Calculated properties

## V2Mn (space group I4/mmm)
DFT (PBEsol) results
second-order elastic constant C13: 146.4 GPa
second-order elastic constant C33: 409.1 GPa
second-order elastic constant C44: 92.81 GPa
ν (Hill average): 0.304
longitudinal sound velocity vl (polycrystalline): 7.270 km/s
shear sound speed (polycrystalline): 3.856 km/s

## CaSn₂Te₃ (space group P3̄m1)
DFT (PBEsol) results
second-order elastic constant C13: 34.42 GPa
second-order elastic constant C33: 67.02 GPa
second-order elastic constant C44: 41.56 GPa
ν (Hill average): 0.253
longitudinal sound velocity vl (polycrystalline): 3.701 km/s
shear sound speed (polycrystalline): 2.127 km/s

## Zn3Sc2O6 (space group R3m)
DFT (PBEsol) results
second-order elastic constant C13: 93.62 GPa
second-order elastic constant C33: 236.7 GPa
second-order elastic constant C44: 43.60 GPa
ν (Hill average): 0.350
longitudinal sound velocity vl (polycrystalline): 6.829 km/s
shear sound speed (polycrystalline): 3.281 km/s

## Sc₂C (space group R3̄m)
DFT (PBEsol) results
second-order elastic constant C13: 26.95 GPa
second-order elastic constant C33: 133.2 GPa
second-order elastic constant C44: 22.73 GPa
ν (Hill average): 0.273
longitudinal sound velocity vl (polycrystalline): 6.602 km/s
shear sound speed (polycrystalline): 3.689 km/s

## ScPtGa (space group P6̄m2)
DFT (PBEsol) results
second-order elastic constant C13: 84.72 GPa
second-order elastic constant C33: 121.4 GPa
second-order elastic constant C44: 44.36 GPa
Drude ħω_p (rms average over x, y and z): 4.740 eV
in-plane Drude plasma frequency: 3.704 eV
c-axis Drude plasma frequency: 6.323 eV

## MgCd2STe2 (space group P3m1)
DFT (PBEsol) results
second-order elastic constant C13: 29.33 GPa
second-order elastic constant C33: 72.07 GPa
second-order elastic constant C44: 12.12 GPa
ν (Hill average): 0.349
longitudinal sound velocity vl (polycrystalline): 3.580 km/s
shear sound speed (polycrystalline): 1.723 km/s

## HfZnGa2 (space group P4/mmm)
HSE06 hybrid DFT results
second-order elastic constant C13: 62.75 GPa
second-order elastic constant C33: 220.0 GPa
second-order elastic constant C44: 63.13 GPa
ν (Hill average): 0.239
longitudinal sound velocity vl (polycrystalline): 4.580 km/s
shear sound speed (polycrystalline): 2.681 km/s

## Mg₆ZnO₇ (space group I4/mmm)
DFT (PBEsol) results
second-order elastic constant C13: 101.2 GPa
second-order elastic constant C33: 293.4 GPa
second-order elastic constant C44: 134.3 GPa
ν (Hill average): 0.212
longitudinal sound velocity vl (polycrystalline): 8.873 km/s
shear sound speed (polycrystalline): 5.364 km/s